First-principles data

Task: estimate the MS1 result for the Zr-Ti-W compound ZrTi2W in P4/mmm.
Answer: volume 18.0 Å³/atom

Q: What does DFT-r2SCAN give for the Ti-Rh compound TiRh7 in Fm-3m (biaxial ε∥ = +1%, (110) plane)?
A: The volume is 14.0 Å³/atom.

Q: What does SCAN give for WSb2 in I4/mcm?
A: The volume is 20.6 Å³/atom.

Q: What does DFT-PBEsol give for Zr3Fe2Cu in Cmmm (-1% biaxial strain in the (001) plane)?
A: The volume is 15.6 Å³/atom.